[r²SCAN] silver (No. 225), (111) cleavage through a layer of substitutional Cu on Ag sites, 1 Cu per 4 primitive in-plane unit cells (planar density 3.42 × 10¹⁴ cm⁻²), electrically neutral cell, fracture plane between layers initially 2.37 Å apart: rigid separation energy (at a rigid opening of 0.25 Å) = 0.161 J/m², rigid separation energy (at a rigid opening of 0.45 Å) = 0.403 J/m², rigid separation energy (at a rigid opening of 0.51 Å) = 0.481 J/m², rigid separation energy (at a rigid opening of 0.65 Å) = 0.662 J/m², rigid separation energy (at a rigid opening of 0.9 Å) = 0.959 J/m², rigid separation energy (at a rigid opening of 1.4 Å) = 1.408 J/m²
[GGA-PBEsol] cobalt (No. 194), (0001) cleavage through a layer of substitutional Sb on Co sites, 1 Sb per 4 primitive in-plane unit cells (planar density 4.78 × 10¹⁴ cm⁻²), electrically neutral cell, fracture plane between layers initially 1.98 Å apart: rigid separation energy (at a rigid opening of 2.2 Å) = 3.718 J/m², rigid separation energy (rigidly separated, far apart) = 3.967 J/m²
[r²SCAN] iridium (No. 225), cleavage fracture on (111) planes, cut across the 2.22 Å interlayer gap: rigid separation energy (at a rigid opening of 0.15 Å) = 0.235 J/m², rigid separation energy (at a rigid opening of 0.3 Å) = 0.756 J/m², rigid separation energy (at a rigid opening of 0.45 Å) = 1.387 J/m², rigid separation energy (at a rigid opening of 0.6 Å) = 2.016 J/m², rigid separation energy (at a rigid opening of 0.8 Å) = 2.761 J/m², rigid separation energy (at a rigid opening of 1.05 Å) = 3.492 J/m²
[r²SCAN] aluminum nitride (No. 186), (101̄0) cleavage through a layer of substitutional Sc on Al sites, hexagonal wurtzite, scandium sheet concentration 1.62 atoms per nm² or 1 for every 4 primitive 2D cells, uncharged cell, split between atomic planes spaced 1.79 Å, each surface exposing both Al and N: rigid separation energy (at a rigid opening of 0.25 Å) = 0.553 J/m², rigid separation energy (at a rigid opening of 0.45 Å) = 1.361 J/m², rigid separation energy (at a rigid opening of 0.65 Å) = 2.197 J/m², rigid separation energy (at a rigid opening of 0.9 Å) = 3.122 J/m², rigid separation energy (at a rigid opening of 1.4 Å) = 4.416 J/m², rigid separation energy (at a rigid opening of 2.2 Å) = 5.332 J/m²